First-principles data

A C–Mg defect pair (C_B–Mg_B) in BN (No. 216) (charge +1, spin 1/2, about Cs symmetry, nucleus: B with 4 N at 1.52 to 1.57 Å, 1.52 Å from the atom with the most spin) was studied in HSE (remark: in a test radical the isotropic part was over 25% off the all-electron value), where its ¹¹B Fermi contact term A_iso equals -18.2 MHz and its A_dip(¹¹B) (A∥ = A_iso + 2A_dip) equals 1.49 MHz.
Within r²SCAN on HSE06 geometries, Nb on Zr's site next to Si on Zr's site in monoclinic ZrO2 (P21/c) (charge 0, spin 1/2, about C1 symmetry, nucleus: Zr with 7 O at 2.03 to 2.36 Å, 3.5 Å from the atom with the most spin) (remark: hardly checked against measurements for such a metal; the isotropic part lacks core polarization; in a test radical the isotropic part was over 25% off the all-electron value) is found to have a Zr-91 spin-dipolar hyperfine constant A_dip (A∥ = A_iso + 2A_dip) of -0.51 MHz.
Within HSE, a F–Mg defect pair (F_O–Mg_Al) in theta-Al2O3 (charge +1, spin 1/2, on the O site with 3 Al at a mean 1.83 Å and the Al site with 6 O at a mean 1.93 Å, about C1 symmetry, nucleus: O with 2 Al at 1.83 to 1.98 Å and 1 Mg at 2.10 Å, with the most spin) (remark: HSE06, which gave the structure, may spread the hole too far) is found to have a ¹⁷O HFC principal value Aii (lowest in magnitude) of 70.0 MHz, a ¹⁷O HFC principal value Aii (second largest in magnitude) of 70.7 MHz, a ¹⁷O A-tensor eigenvalue of largest magnitude of -293 MHz and a core-polarization contribution to the ¹⁷O isotropic hyperfine coupling constant of 102 MHz.
The reaction O-H* + Zr(NMe2)4 → O-Zr(NMe2)3* + HNMe2 (first ligand exchange) on monoclinic HfO2(-111), hydroxylated with 2.3 nm⁻² terminal OH, 2.3 nm⁻² bridging OH and 2.3 nm⁻² H2O (slab model with a 1.31 nm² lateral cell) was studied in ωB97M-V//r²SCAN+rVV10 (remark: r2SCAN+rVV10 missed its lab check on barriers; a barrierless path may exist; includes a rearrangement after desorption; other bonds change too), where its max(Ej − Ei) over all states i and later states j of the reaction path, including the desorbed state equals 0.03 eV.
Within RPBE ΔSCF on r²SCAN+rVV10 geometries, a W atom (bonded to 5 Cl, and to 3 Ir of the surface) of intact adsorbed WCl5 on clean Ir(111) (surface concentration Γ = 0.98 nm⁻²) (remark: not checked against measurements; about the mean of a spin-split line; less sure for a transition metal in a compound) is found to have a work-function-corrected W 4f7/2 binding energy shift vs. W with 6 bonded F neighbours in WF6 vapour (Φ of the adsorbate-free surface added) of -7.44 eV.
N on O's site next to interstitial Li in wurtzite ZnO (P63mc) (charge +1, spin 1/2, about Cs symmetry, nucleus: Zn with 3 O at 1.93 to 1.94 Å and 1 N at 2.18 Å, 2.18 Å from the atom with the most spin) was studied in r²SCAN on HSE06 geometries (remark: the isotropic part lacks core polarization), where its ⁶⁷Zn Fermi contact parameter a equals -24.5 MHz and its Zn-67 anisotropic HFCC A_dip (A∥ = A_iso + 2A_dip) equals 9.07 MHz.
Within ωB97X-D3(BJ), the transition state of the gas-phase protolysis SiH(N(CH3)2)3 + CH3SH → SiH(N(CH3)2)2(SCH3) + HN(CH3)2 (singlet reaction channel) is found to have a d(H–N) of the forming bond of 1.10 Å and a BO_Mayer(H–N) of the forming bond of 0.67.
Within rev-vdW-DF2, Al(C2H5)3 adsorbed on the CH3-precovered Al-terminated Al3Ti(110) surface (7.1 CH3/nm²) (slab area 1.4 × 10⁻¹⁴ cm² per cell) (remark: it may split as it lands; the layer has a lower arrangement that the search missed; the search may have missed a lower arrangement of the layer; the layer is metastable) is found to have a length of the Al–C bond in the adsorbed state of 1.98 Å and an internal C-C bond length of the adsorbate of 1.54 Å.
Within HSE06 ΔSCF, a Zr atom (bonded to 1 H at 1.88 Å and 8 O at 2.11 to 2.62 Å; bonded to the added H; 4.0 Å into the orthorhombic Hf0.5Zr0.5O2 from the interface) at interstitial H (charge -1; 4.2 Å into the orthorhombic Hf0.5Zr0.5O2 from the interface) in a stack of orthorhombic Hf0.5Zr0.5O2(100) on amorphous SiO2 (remark: atoms' shifts narrowly missed their lab check; one small model of the interface; the alloy is an ordered stand-in) is found to have a Zr 3d CLS vs. the same atom with the defect absent of -0.61 eV.
Within GGA-PBEsol, a S–S defect pair (S_Ge–S_Ge) in Ge (at the measured lattice, charge +2, D3d symmetry, local vibrational mode: the highest of 2, shared by the defect's S and S, 2-fold degenerate) is found to have a vibrational wavenumber in the harmonic approximation using a cell with 64 sites and a single k point of 299 cm-1.
Within ωB97M-V//r²SCAN+rVV10, the reaction CdBr* + F* + SiBr4(g) → CdBr2* + SiFBr3(g) at a top Cd atom (originally bonded to 7 F) on CdF2(111) (periodic surface cell, 1.50 nm² in area) (remark: not checked against measurements) is found to have a ligand-uptake reaction energy of -1.48 eV.
A Ga atom (bonded to 6 O; 3.63 Å from the defect) at interstitial H (charge +1; as a hydroxyl; nearest metals Ga at 2.3 Å, Zn at 2.4 Å, Zn at 2.4 Å, Ga at 2.7 Å and Ga at 3.0 Å) in a-InGaZnO (In:Ga:Zn = 1:4:1) was studied in HSE06 on r²SCAN geometries (remark: such values missed their lab check; a learned potential made the glass), where its ⁷¹Ga quadrupolar coupling constant C_Q equals 8.6 MHz.
A Mo atom (bonded to 5 S at 2.38 to 2.39 Å and 1 Cl at 2.45 Å; bonded to the added Cl; 3.1 Å into the monolayer MoS2 from the other interface) at Cl on S's site with added H (charge +2; 0.6 Å into the monolayer MoS2 from the interface) in a stack of 1L MoS2 covered by amorphous HfO2 was studied in PBEsol ΔSCF on HSE06+D3(BJ) geometries (remark: atoms' shifts narrowly missed their lab check; one small model of the interface), where its Mo 3d CLS vs. the same atom with the defect absent equals 0.56 eV, its Mo 3d initial-state shift referenced to the same atom without the defect equals 0.66 eV and its core-hole screening contribution to the Mo 3d shift with respect to the same atom in the absence of the defect equals -0.10 eV.
Within r²SCAN on r²SCAN+rVV10 geometries, a C atom (in C11H19O2; bonded to 3 H and C; one of 6 alike) of reacted 2,2,6,6-tetramethyl-3,5-heptanedione (enol) (split into C11H19O2 (on Cu) and H (on O)) on bare Cu2O(111) (coverage 0.81 per nm²) (remark: another termination may be more stable; the surface is metastable, as it has a lower form; includes a rearrangement of the slab; other products may be lower) is found to have a Bader atomic charge q(C) in the electronic ground state of -0.03 e, a net Bader charge of the core-ionized carbon atom, core-hole charge included of -1.12 e, a gain in QTAIM electron population of the adsorbate due to the core hole (exaggerates the charge transfer) of 0.14 and a max–min spread in initial-state C 1s chemical shifts among like atoms of 0.26 eV.
the aqueous cleavage of the Ge-O bond of Ge(GeH3)3-OGeH3 (a cluster model of germanium's native oxide) by HF with H3O⁺ (3 further explicit waters, etchant at 1 mol/L, its parts already together, associative path) was studied in ωB97M-V/C-PCM//B3LYP-D4 (remark: this method missed its lab check; the change with temperature is unreliable), where its lg(k/s⁻¹) per bond from Eyring theory at 80 °C and c(preassociated etchant) = 1 mol/L equals 7.3.
*HCOOH → *COOH + *H on Ru(0001) predosed with oxygen to 5.9 atoms nm⁻² (slab area 1.02 × 10⁻¹⁴ cm² per cell) was studied in harmonic transition-state theory on rev-vdW-DF2 (remark: this method missed its lab check on clean surfaces' barriers; the barrier may be too high, as the path starts above the reactants' lowest state; any barrier to entering the layer is left out), where its log10 of the unblocked reaction probability per gas-surface encounter at 300 °C (no blocking by the layer) equals -2.4.
a 4-atom Nb cluster on Ta(110) (unreacted with the surface) was studied in r²SCAN+rVV10 (remark: this method missed its lab check), where its energy of the heaped or upright form relative to the flat-lying form equals 2.13 eV.
Within optB86b-vdW on r²SCAN geometries, Si-site Ga (Ga_Si) in zirconium silicide (ZrSi2) (No. 63) (most stable of the symmetry-inequivalent sites, chemical-potential limits from the pure elements or the onset of spontaneous vacancies, other compounds neglected) (remark: not checked against measurements) is found to have a heat of solution of bulk gallium at the Zr-rich limit of -1.09 eV and a heat of solution of bulk gallium at the Si-rich limit of -0.08 eV.
Within r²SCAN, an O vacancy holding two H (charge +2) in a-InGaZnO4 model prepared by cooling at 3 K/ps (remark: not checked against measurements; a learned potential made the glass; without the cell's charged background, about 0.2 eV higher per unit of positive charge; with the core hole its sign may differ; some sites include a lasting rearrangement of the glass) is found to have a mean of 8 per-site averages of the initial-state O 1s XPS binding energy shift for non-hydroxyl oxygen within 4 Å of the defect, with respect to the same atoms in its absence of 0.16 eV, an initial-state ΔEB(O 1s) (mean for non-hydroxyl O within 4 Å of the defect, referenced to the same atoms in the defect-free cell, lowest of 8 sites) of 0.02 eV and an initial-state ΔEB(O 1s) (mean for non-hydroxyl O within 4 Å of the defect, referenced to the same atoms in the defect-free cell, highest of 8 sites) of 0.24 eV.
Within optB88-vdW on rev-vdW-DF2 geometries, an ordered monolayer of the carboxylic acid C9H18O2 (R-COOH → RCOO* + ½ H2, R = octyl) on clean Ti(0001) (remark: this kind of calculation missed its lab check; r2SCAN+rVV10's magnetism here may be an artefact; at one density or more, a carboxylate has bent over, and binds through its carbon too; at one density or more, without spin, though the layer may be magnetic) is found to have a packing density with the lowest energy per molecule among 3.85, 4.49 and 5.39 of 4.49 molecules/nm².
Within optB86b-vdW on r²SCAN geometries, Ni-site Au (Au_Ni) in Ni2Al3 intermetallic (No. 164) (chemical potentials bounded by the elemental phases or spontaneous vacancy formation, competing compounds not considered) (remark: not checked against measurements) is found to have a heat of solution of bulk gold at the Ni-rich limit of 0.75 eV and a heat of solution of bulk gold at the Al-rich limit of -0.80 eV.
γ-InSe (R3m) with 3.12 % of the In atoms substituted by Zn, i.e. 5.3×10²⁰ Zn per cm³ (bulk layered, fixed cell of the undoped crystal (r2SCAN+rVV10), periodic neutral dopants, lower-half site (along z) with 3 Se and 1 In nearest neighbors, 3m site, SOC excluded) was studied in r²SCAN on r²SCAN+rVV10 geometries (remark: not checked against measurements; another form is close in energy, and other methods may prefer it), where its ΔEV on doping (host-core aligned) equals 0.096 eV, its retained spectral weight at the valence band maximum (VBM) equals 94 %, its Zn share of the VB edge equals 2.0 %, its ΔEC on doping (host-core aligned) equals 0.051 eV, its remaining spectral weight at the bottom of the conduction band equals 99 % and its Zn-projected weight of the conduction-band edge equals 0.7 %.
Within r²SCAN, a free-standing wire, 0.48 nm across and running along [110], of Al3Zr intermetallic (No. 139) (D0₂₃-type, 6 atoms per period along the axis, Al4Zr2, T = 300 K, I ∥ wire axis) (remark: not checked against measurements; magnetic here, unlike the bulk, perhaps spuriously; a lower magnetic state may have been missed) is found to have a ballistic conductance for a Fermi level shift of -0.2 eV of 1.44 G₀, a ballistic conductance for a Fermi level shift of -0.1 eV of 1.02 G₀, a ballistic conductance for a Fermi level shift of +0.1 eV of 1.40 G₀ and a ballistic conductance for a Fermi level shift of +0.2 eV of 1.77 G₀.
Within ωB97M-V//r²SCAN+rVV10, the reaction O-H* + SiH3(NiPr2) → O-SiH3* + HNiPr2 (first ligand exchange) on AlN(10-10), with one OH on each top Al and one H on each top N (0.93 nm² cell) (remark: not checked against measurements) is found to have a pre-reaction adsorption energy, negative when bound of -0.70 eV, an energy of reaction between isolated reactants and isolated products of -0.80 eV, an energy of the adsorbed products relative to the separated reactants, before desorption of -1.49 eV and an energy required to desorb the gaseous product of 0.69 eV.
Within HSE06 ΔSCF on r²SCAN geometries, the nearest metal to an H on metal at an O vacancy holding one H (charge -1; with two electrons trapped on metals) in a-InGaZnO (In:Ga:Zn = 1:2:1) (remark: not checked against measurements; a learned potential made the glass; without the cell's charged background, about 0.2 eV higher per unit of positive charge; some sites may ionize in a larger cell; some sites aren't minima in HSE06; some sites include a lasting rearrangement of the glass; most sites are probably less stable than at charge +1) is found to have a Ga 2p BE shift vs. the defect-free film's Ga mean (average of 15 Ga sites) of -0.27 eV, a minimum Ga 2p core-level shift (CLS) across 15 Ga sites, referenced to the mean Ga binding energy in the defect-free film of -0.84 eV, a XPS binding-energy shift of Ga 2p from the gallium average in the defect-free film (highest value among 15 sites where the probed atom is Ga) of 0.27 eV, an average Ga 2p binding energy of the 9 sites bonded to 3 O and 1 H minus the average for Ga in the defect-free film of -0.19 eV and an average Ga 2p binding energy of the 6 sites bonded to 4 O and 1 H minus the average for Ga in the defect-free film of -0.38 eV.
RuCl2(CO)3 adsorbed on Ru/Si-terminated CsCl-type RuSi(110) precovered with 10.3 H per nm² (slab area 0.97 × 10⁻¹⁴ cm² per cell) was studied in RPBE//rev-vdW-DF2 (remark: the same calculation in rev-vdW-DF2 missed its lab check on clean surfaces), where its ΔE_ads (negative for stable adsorption) equals -0.13 eV and its shift in adsorption energy vs. the clean surface (positive if weaker) equals 1.05 eV.
Interstitial Zr at the Frank partial of vacancy type in Si (Fd-3m) (Burgers vector 1/3⟨111⟩, line along ⟨110⟩, fault plane (111), core structure: 5/7 ring, with every atom fourfold, one defect per 15.4 Å of line) was studied in r²SCAN (remark: not checked against measurements), where its bulk defect level (+1/0) above Ev equals 0.64 eV and its bulk defect level (0/-1) above Ev equals 0.70 eV.
Within HSE, Zr on Si's site next to Zr on Si's site in α-quartz SiO2 (P3221) (charge +1, spin 1/2, about C1 symmetry, nucleus: Zr with 4 O at 1.91 to 2.10 Å, part of the defect, 2.1 Å from the atom with the most spin) (remark: the sign means little, as η is near 1) is found to have an e²qQ/h (⁹¹Zr) of -25.2 MHz and a quadrupole asymmetry parameter of 0.97.
Within r²SCAN, a vacancy of O next to interstitial H in ZrSiO4 (I41/amd) (charge -3, atom: O with 1 Si at 1.58 Å and 1 Zr at 2.00 Å, 4.3 Å from the defect) is found to have a ground-state q_Bader(O) of -1.48 e and a Δq_Bader(O) relative to the pristine bulk of 0.00 e.
Within PBEsol ΔSCF on r²SCAN+rVV10 geometries, a Zn atom (bonded to 2 C, and to 2 N of the surface) of intact adsorbed ZnEt2 on clean β-Si3N4(10-10) slab (surface concentration Γ = 0.76 nm⁻²) (remark: not checked against measurements; at best metastable, as a reacted form is lower) is found to have a Zn 2p3/2 CLS relative to Zn with 2 C neighbors in gaseous Zn(C2H5)2 of -2.66 eV.
Within PBEsol on HSE06 geometries, a Si–Si defect pair (Si_Hf–Si_Hf) in HfSiO4 (No. 141) (q = -1, S = 1/2, approximately C1 symmetry) (remark: this charge is never the stable one) is found to have a total hafnium spin population of 0.00 electrons, a total oxygen spin population of 0.39 electrons and a total silicon spin population of 0.60 electrons.
Within DD-PBE0, H at V_O in a-InGaSnZnO (In:Ga:Sn:Zn = 2:1:1:2 at.) (site-averaged) (remark: a learned potential made the glass; not checked against measurements) is found to have a lowest barrier for a single H hop between metal atoms, charge state +1 of 1.52 eV.